Calculated properties

## Mg2Ag3In3 [P-6m2]
DFT (PBE) results
unit cell dimension a: 6.368 Å
unit cell dimension c: 4.777 Å